Calculated properties

* [CdF3(H2O)2]⁻ dissolved in water, distorted trigonal bipyramidal, singlet: ωB97M-V/SMD//B3LYP-D4 with no outer waters lowest Wiberg bond order from Cd to F 0.13, highest Wiberg bond order from Cd to F 0.17, lowest Wiberg bond order from Cd to water 0.06, highest Wiberg bond order from Cd to water 0.09